Computed values

According to DFT-PBEsol, Al2AsSb (P-4m2) has a lattice constant a of 4.182 Å and a cell parameter along the c axis of 5.922 Å.
According to optB88-vdW, Nb2WCrN2 (P4mm) (remark: doubtful: it includes the strain energy of another functional's geometry) has a heat of formation of -1.01 eV atom⁻¹.